{"formula": "ZnCd3Se2S2", "sg": "Pm", "xc": "revPBE+D3", "remark": "doubtful: it includes the strain energy of another functional's geometry", "enthalpy of mixing ΔH_mix from the Pmn21 end members Zn2SeS and Cd2SeS [meV/atom]": 13.08}